## amorphous Si70Al16La14 oxynitride with 40% N
a learned potential results
mass density ρm: 3.381 g/cc
atomic number density: 77.394 atoms/nm³
mean coordination of the cations: 4.466